{"formula": "bare TiN(100) surface versus an amorphous SiO2 surface with 4.1 OH per nm²", "case": "initial uptake of tricarbonyl(trimethylenemethane)ruthenium after the inhibitor ethanol (100 Pa; a full layer wherever it stays), under 10 Pa of precursor", "xc": "transition-state theory on rev-vdW-DF2//r2SCAN+rVV10 (no better than guessing on published processes)", "remark": "this method missed its lab check on sticking probabilities; first steps on ideal surfaces, not a film's selectivity; one patch of a glass that a learned potential made; the limits are for a further step that takes 1 s or no time; the reference surface relaxed to a lower form; the slab has a lower form; this approach missed its lab check on selectivity; uptake on TiN(100) may be too low", "log₁₀ of uptake rate on TiN(100) over SiO2 (lower limit, 250 °C)": -20.0, "log₁₀ of uptake rate on TiN(100) over SiO2 (lower limit, 350 °C)": -18.6, "upper limit of lg(R_TiN(100)/R_SiO2) at T = 250 °C": -17.7, "upper limit of lg(R_TiN(100)/R_SiO2) at T = 350 °C": -12.4}